Computed values

* Mn₂FeCo₂IrAl₂ [P4̄m2, tetragonal]: r2SCAN meta-GGA manganese 3d density of states at the Fermi energy per eV per manganese atom 0.45, iron 3d density of states at the Fermi energy per eV per iron atom 1.14, cobalt 3d density of states at the Fermi energy per eV per cobalt atom 0.29, iridium 5d density of states at the Fermi energy per eV per iridium atom 0.48, aluminum 3p density of states at the Fermi energy per eV per aluminum atom 0.16
* Sc6SnSi2 [Immm]: r2SCAN meta-GGA scandium 3d density of states at the Fermi energy per eV per scandium atom 0.80, tin 5s density of states at the Fermi energy per eV per tin atom 0.010, tin 5p density of states at the Fermi energy per eV per tin atom 0.12, silicon 3p density of states at the Fermi energy per eV per silicon atom 0.12